compound; symmetry; functional; result
Pt5CdAs; P4/mmm; DFT-r2SCAN; "Im ε_inter at ħω = 3 eV 13; Im ε_inter at ħω = 5 eV 6.3"
ZrTiCo; P21/m; DFT-r2SCAN; "Im ε_inter at ħω = 0.5 eV 87; Im ε_inter at ħω = 0.75 eV 66; Im ε_inter at ħω = 1 eV 41; Im ε_inter at ħω = 1.25 eV 31; Im ε_inter at ħω = 1.5 eV 31; Im ε_inter at ħω = 2 eV 22"
ZrNbCu2Si4; P4mm; DFT-r2SCAN; "Im ε_inter at ħω = 3 eV 18; Im ε_inter at ħω = 5 eV 13"
BaNiS2; P4/nmm; DFT-r2SCAN; "Im ε_inter at ħω = 3 eV 3.2; Im ε_inter at ħω = 5 eV 6.3"
Hf3S4; Cmmm; DFT-r2SCAN; "Im ε_inter at ħω = 3 eV 2.2; Im ε_inter at ħω = 5 eV 4.5"
Hf4Ga2CN; P-3m1; DFT-r2SCAN; "Im ε_inter at ħω = 3 eV 15; Im ε_inter at ħω = 5 eV 7.6"
La2PdAu3Sn2; P3m1; DFT-r2SCAN; "Im ε_inter at ħω = 3 eV 12; Im ε_inter at ħω = 5 eV 7.7"
BaRhIn3; Cmmm; DFT-r2SCAN; "Im ε_inter at ħω = 0.5 eV 51; Im ε_inter at ħω = 0.75 eV 42; Im ε_inter at ħω = 1 eV 36; Im ε_inter at ħω = 1.25 eV 27; Im ε_inter at ħω = 1.5 eV 20; Im ε_inter at ħω = 2 eV 14"
La2Zn5Al; Cmcm; DFT-r2SCAN; "Im ε_inter at ħω = 3 eV 11; Im ε_inter at ħω = 5 eV 8.3"
Ti4MoC5; R-3m; DFT-r2SCAN; "Im ε_inter at ħω = 3 eV 23; Im ε_inter at ħω = 5 eV 12"
Sc6GeAs3P2; C2/m; DFT-r2SCAN; "Im ε_inter at ħω = 3 eV 12; Im ε_inter at ħω = 5 eV 8.6"
MgIn2Al; P4mm; DFT-r2SCAN; "Im ε_inter at ħω = 0.5 eV 154; Im ε_inter at ħω = 0.75 eV 118; Im ε_inter at ħω = 1 eV 78; Im ε_inter at ħω = 1.25 eV 59; Im ε_inter at ħω = 1.5 eV 33; Im ε_inter at ħω = 2 eV 14"
HfPt7Si2; I4/mmm; DFT-r2SCAN; "Im ε_inter at ħω = 3 eV 18; Im ε_inter at ħω = 5 eV 9.2"
Ba2CuAu3Sn4; P-4m2; DFT-r2SCAN; "Im ε_inter at ħω = 0.5 eV 49; Im ε_inter at ħω = 0.75 eV 23; Im ε_inter at ħω = 1 eV 18; Im ε_inter at ħω = 1.25 eV 21; Im ε_inter at ħω = 1.5 eV 19; Im ε_inter at ħω = 2 eV 11"
ScCo2RuB; P4/mmm; DFT-r2SCAN; "Im ε_inter at ħω = 3 eV 22; Im ε_inter at ħω = 5 eV 10"
Ru2AlGe; Pmma; DFT-r2SCAN; "Im ε_inter at ħω = 3 eV 15; Im ε_inter at ħω = 5 eV 6.8"
CoRuZnGe; F-43m; DFT-r2SCAN; "Im ε_inter at ħω = 0.5 eV 35; Im ε_inter at ħω = 0.75 eV 26; Im ε_inter at ħω = 1 eV 24; Im ε_inter at ħω = 1.25 eV 27; Im ε_inter at ħω = 1.5 eV 32; Im ε_inter at ħω = 2 eV 18"
MgCu2In2; Pmmn; DFT-r2SCAN; "Im ε_inter at ħω = 0.5 eV 28; Im ε_inter at ħω = 0.75 eV 26; Im ε_inter at ħω = 1 eV 22; Im ε_inter at ħω = 1.25 eV 20; Im ε_inter at ħω = 1.5 eV 18; Im ε_inter at ħω = 2 eV 20"
MgHfPt4Zn2; P4/mmm; DFT-r2SCAN; "Im ε_inter at ħω = 0.5 eV 47; Im ε_inter at ħω = 0.75 eV 44; Im ε_inter at ħω = 1 eV 23; Im ε_inter at ħω = 1.25 eV 19; Im ε_inter at ħω = 1.5 eV 19; Im ε_inter at ħω = 2 eV 15"
CaY2In9; P4/mmm; DFT-r2SCAN; "Im ε_inter at ħω = 3 eV 8.7; Im ε_inter at ħω = 5 eV 6.4"
Ca2Rh3P3; Pmmn; DFT-r2SCAN; "Im ε_inter at ħω = 3 eV 9.7; Im ε_inter at ħω = 5 eV 5.7"
Y3Ni3Ge; C2/m; DFT-r2SCAN; "Im ε_inter at ħω = 0.5 eV 72; Im ε_inter at ħω = 0.75 eV 45; Im ε_inter at ħω = 1 eV 35; Im ε_inter at ħω = 1.25 eV 31; Im ε_inter at ħω = 1.5 eV 26; Im ε_inter at ħω = 2 eV 18"
ScTiNiSi2; C2/m; DFT-r2SCAN; "Im ε_inter at ħω = 0.5 eV 42; Im ε_inter at ħω = 0.75 eV 40; Im ε_inter at ħω = 1 eV 33; Im ε_inter at ħω = 1.25 eV 20; Im ε_inter at ħω = 1.5 eV 19; Im ε_inter at ħω = 2 eV 20"
MgGa5; Cmmm; DFT-r2SCAN; "Im ε_inter at ħω = 0.5 eV 142; Im ε_inter at ħω = 0.75 eV 144; Im ε_inter at ħω = 1 eV 130; Im ε_inter at ħω = 1.25 eV 83; Im ε_inter at ħω = 1.5 eV 51; Im ε_inter at ħω = 2 eV 20"